Compound; Case; Functional; Remark; Transition level above valence band of Si (+2/+1) [eV]; Transition level below conduction band of Si (+2/+1) [eV]; Transition level above valence band of amorphous HfO2 (+2/+1) [eV]; Transition level below conduction band of amorphous HfO2 (+2/+1) [eV]; Transition level above valence band of amorphous SiO2 (+2/+1) [eV]; Transition level below conduction band of amorphous SiO2 (+2/+1) [eV]
O vacancy near the interface of HfO2/SiO2 on Si(001) (model 2); a-HfO2, 4.6 Å from interface 3 = 2nd SiO2/HfO2 interface, 3×Hf coordination; HSE06; "one site in one model; one charge is only metastable; the glass itself may hold the carrier; not converged with the cell's size; a lower structure may be missing; this method missed its lab check"; 1.55; -0.43; 4.63; 0.92; 5.14; 2.33